Computed values

When the (110) surface of Ta2Pd3Se8 (Pbam) is calculated with HSE06, as a correction to r2SCAN+rVV10, the ionisation energy by HSE06 is 5.60 eV and the electron affinity by HSE06 is 4.46 eV.

When the (001) surface of CuIn3Sb2Te2 (P-4m2) is calculated with HSE06, as a correction to r2SCAN+rVV10, the ionisation energy by HSE06 is 5.12 eV and the electron affinity by HSE06 at the most stable face is 4.58 eV.

We ran HSE06, as a correction to r2SCAN+rVV10 on the (0001) surface of trigonal potassium aluminum molybdate (KAlMo2O8) (P-3m1, #164) and found that its ionisation energy by HSE06 is 7.46 eV and its electron affinity by HSE06 is 2.06 eV.

We ran HSE06, as a correction to r2SCAN+rVV10 on the (010) surface of orthorhombic SnRb2O2S (Cmcm, #63) (against: Si) and found that its ionisation energy by HSE06 is 5.92 eV and its electron affinity by HSE06 is 2.44 eV.

We ran HSE06, as a correction to r2SCAN+rVV10 on the (20-1) surface of monoclinic Cr2CoSe4 (C2/m, #12) and found that its ionisation energy by HSE06 is 5.63 eV and its electron affinity by HSE06 at the most stable face is 4.37 eV.

When the (001) surface of Cd2P2O7 (P-1) is calculated with HSE06, as a correction to r2SCAN+rVV10, the ionisation energy by HSE06 is 8.84 eV and the electron affinity by HSE06 is 4.02 eV.

When the (11-20) surface of rhombohedral FeMg2BiO6 (R3, #146) is calculated with HSE06, as a correction to r2SCAN+rVV10 (remark: from the mean of two faces 0.3 eV apart; a learned potential puts a cut that couldn't be used 0.22 J/m² lower), the ionisation energy by HSE06 is 7.26 eV and the electron affinity by HSE06 at the most stable face is 4.73 eV.

When the (001) surface of Cu2HgSiTe4 (I-42m) is calculated with HSE06, as a correction to r2SCAN+rVV10 (remark: about 0.4 eV more on a face of like energy), the ionisation energy by HSE06 is 4.85 eV and the electron affinity by HSE06 at the most stable face is 3.90 eV.

When the (100) surface of orthorhombic Sc4O4Se3 (Amm2, #38) is calculated with HSE06, as a correction to r2SCAN+rVV10 (remark: a learned potential puts a cut that couldn't be used 0.12 J/m² lower; the crystal distorts in a learned potential), the ionisation energy by HSE06 is 5.34 eV and the electron affinity by HSE06 is 3.97 eV.

Experimentally, CdSe (wurtzite, P63mc) has an ionisation energy of 6.5 eV and an electron affinity of 4.95 eV (300 K). When the (11-20) surface of CdSe (P63mc) is calculated with HSE06, as a correction to r2SCAN+rVV10, the ionisation energy by HSE06 is 6.28 eV and the electron affinity by HSE06 at the most stable face is 4.74 eV.

We ran HSE06, as a correction to r2SCAN+rVV10 on the (10-14) surface of rhombohedral CdMgO2 (R-3m, #166) and found that its ionisation energy by HSE06 is 5.71 eV and its electron affinity by HSE06 at the most stable face is 2.73 eV.

When the (10-2) surface of monoclinic Cd2TeBr3 (P2_1/c, #14) is calculated with HSE06, as a correction to r2SCAN+rVV10, the ionisation energy by HSE06 is 7.22 eV and the electron affinity by HSE06 is 4.18 eV.

We ran HSE06, as a correction to r2SCAN+rVV10 on the (10-110) surface of rhombohedral Sn4PbTe5 (R-3m, #166) and found that its ionisation energy by HSE06 is 4.07 eV and its electron affinity by HSE06 is 3.71 eV.

When the (121) surface of perovskite holmium chromite is calculated with HSE06, as a correction to r2SCAN+rVV10 (remark: about 0.3 eV less on a face of like energy; 4f levels left out), the ionisation energy by HSE06 is 6.78 eV and the electron affinity by HSE06 is 2.34 eV.

We ran HSE06, as a correction to r2SCAN+rVV10 on the (100) surface of triclinic Dy2Te4SO14 (P-1, #2) (remark: 4f levels left out) and found that its ionisation energy by HSE06 is 8.57 eV and its electron affinity by HSE06 is 3.67 eV.

We ran HSE06, as a correction to r2SCAN+rVV10 on the (110) surface of monoclinic RuBiSr2O6 (C2/m, #12) (remark: about 1.4 eV more on a face of like energy) and found that its ionisation energy by HSE06 is 3.79 eV and its electron affinity by HSE06 at the most stable face is 2.56 eV.

We ran HSE06, as a correction to r2SCAN+rVV10 on the (110) surface of orthorhombic SnGeO4 (Cmmm, #65) (remark: from the mean of two faces 0.4 eV apart; about 0.7 eV less on a face of like energy) and found that its ionisation energy by HSE06 is 9.17 eV and its electron affinity by HSE06 at the most stable face is 6.12 eV.

When the (110) surface of orthorhombic SnZnAsP (I2_12_12_1, #24) is calculated with HSE06, as a correction to r2SCAN+rVV10, the ionisation energy by HSE06 is 5.34 eV and the electron affinity by HSE06 is 4.14 eV.

We ran HSE06, as a correction to r2SCAN+rVV10 on the (010) surface of orthorhombic ZnCu2SiTe2S2 (Fmm2, #42) (remark: a learned potential puts a cut that couldn't be used 0.13 J/m² lower) and found that its ionisation energy by HSE06 is 5.27 eV and its electron affinity by HSE06 at the most stable face is 4.30 eV.

When the (001) surface of monoclinic SnHgAg2Te2Se2 (C2, #5) is calculated with HSE06, as a correction to r2SCAN+rVV10, the ionisation energy by HSE06 is 5.33 eV and the electron affinity by HSE06 is 4.81 eV.

We ran HSE06, as a correction to r2SCAN+rVV10 on the (110) surface of B3 magnesium telluride and found that its ionisation energy by HSE06 is 6.35 eV and its electron affinity by HSE06 at the most stable face is 3.03 eV.

We ran HSE06, as a correction to r2SCAN+rVV10 on the (001) surface of Sn5(BF4)F9 (P21/c) and found that its ionisation energy by HSE06 is 7.07 eV and its electron affinity by HSE06 is 2.14 eV.

We ran HSE06, as a correction to r2SCAN+rVV10 on the (010) surface of orthorhombic Te2SeO7 (Pmn2_1, #31) and found that its ionisation energy by HSE06 is 8.96 eV and its electron affinity by HSE06 is 4.36 eV.

When the (110) surface of CuCd2GaTe4 (I-42m) is calculated with HSE06, as a correction to r2SCAN+rVV10, the ionisation energy by HSE06 is 5.41 eV and the electron affinity by HSE06 is 3.90 eV.